Mg4HfAg5 (space group P4/mmm, no. 123); r²SCAN (remark: metallic, and in good metals electrons carry most of the heat); B/G: 2.51; longitudinal elastic wave velocity (v_l): 4.03 km s⁻¹; shear-wave speed c_s: 2.06 km s⁻¹; mean sound velocity v_m: 2.30 km s⁻¹; Debye temp.: 260 K; κ_L,min: 0.65 W/mK
TbTl3 (space group Pm-3m, no. 221); r²SCAN; mean Bader effective charge Q_B of Tb: 1.45 e; mean Bader effective charge Q_B of Tl: -0.48 e
Ba2CaPuO6 (space group C2/m); r2SCAN+U; volume per atom: 16 Å^3/atom
Sc4NiCu2Zn (space group R-3m, no. 166); r²SCAN; V_zz(Ni): 1.02 ×10²¹ V/m²; quadrupole asymmetry parameter for nickel: 0.00; size of the Ni NMR quadrupolar coupling C_Q: 4.01 MHz; highest NQR transition frequency for Ni: 2.00 MHz; V_zz(Cu): 0.08 ×10²¹ V/m²; quadrupole asymmetry parameter for copper: 0.00
LiZnBr3 (space group P21/m); r2SCAN+rVV10 shifted to the HSE06 gap; c-axis refractive index at 589 nm: 1.85; refractive index n_b at 589 nm: 1.86; refractive index at 589 nm normal to the bc plane: 1.87
stibioclaudetite (SbAsO3); r2SCAN+rVV10; n(As 4p) per atom summed over filled states: 1.7; occupied As 4p band center relative to the valence band maximum: -3.68 eV; n(O 2p) per atom summed over filled states: 5.0; occupied O 2p band center relative to the valence band maximum: -3.13 eV
WMoB2 (space group I41md); r²SCAN; absorptive part of the interband relative permittivity at 0.5 eV: 85; absorptive part of the interband relative permittivity at 0.75 eV: 60; absorptive part of the interband relative permittivity at 1 eV: 50; absorptive part of the interband relative permittivity at 1.25 eV: 42; absorptive part of the interband relative permittivity at 1.5 eV: 34; absorptive part of the interband relative permittivity at 2 eV: 31
C10H5Cl4NS2 (space group P21, no. 4); r2SCAN+rVV10; elastic tensor component C44: -0.1 GPa; elastic tensor component C55: 7.0 GPa; elastic tensor component C66: 2.5 GPa; elastic tensor component C15: 4.1 GPa; elastic tensor component C25: -1.3 GPa; elastic tensor component C35: 1.9 GPa
Ca2SnS4 (space group Pbam, no. 55); r2SCAN shifted to the HSE06 gap; theoretical offset of the absorption onset above the band gap: 0.51 eV; direct absorption onset at α = 10 μm⁻¹: 3.02 eV; absorption coefficient at 589 nm from direct transitions: 0.054 per μm; ideal solar cell efficiency η (thickness L = 0.5 μm, direct absorption): 13.3 %
K3LuF6 (space group C2/m, no. 12); r²SCAN; electron effective mass m* along a direction tilted 9° from the reciprocal axis a*: 0.57 m_e; effective mass of electrons along the crystallographic b axis: 0.58 m_e; effective mass of electrons at an angle of 9° to the crystallographic c axis: 0.61 m_e
ZnMnFe4O8 (space group F-43m, no. 216); HSE06; theoretical E_g: 1.9 eV
Zr4TiBi (space group C2/c, no. 15); r²SCAN; absorptive part of the interband relative permittivity at 3 eV: 16; absorptive part of the interband relative permittivity at 5 eV: 9.5
Li3NpN3 (space group Pm-3m, no. 221); r²SCAN; n(Np 6d) per atom summed over filled states: 2.1; occupied Np 6d band center relative to the valence band maximum: -3.59 eV; n(Np 5f) per atom summed over filled states: 3.9; occupied Np 5f band center relative to the valence band maximum: -1.40 eV; n(N 2p) per atom summed over filled states: 4.0; occupied N 2p band center relative to the valence band maximum: -2.44 eV
Bi2ZnCrO6 (space group P1, no. 1); r2SCAN+U; electron DOS effective mass: 1.9 m_e; conduction band effective density of states N_c at 300 K: 6.5e+19 cm⁻³; E(next same-spin CB) − E(lowest CB): 2.14 eV; energy separation to the opposite-spin conduction band minimum: 1.61 eV; hole effective mass m_h*: 2.8 m_e; DOS effective mass m*_DOS (holes): 3.1 m_e
Cs3NpF7 (space group Cm); r2SCAN+U; formation energy relative to the convex hull: 0.0 meV per atom; ρ: 4.75 g/cc
Sr2MgPtO6 (space group Fm-3m, no. 225); r²SCAN; free-carrier plasma frequency: 1.97 eV; rms electron group velocity at E_F: 2.43 ×10⁵ m/s; ρ_0 × λ: 31.2 ×10⁻¹⁶ Ω m²